Computed values

## cubic TiRh7 (Fm-3m)
LDA results
density of states within about 0.4 eV of the Fermi level: 1.012 states/eV per atom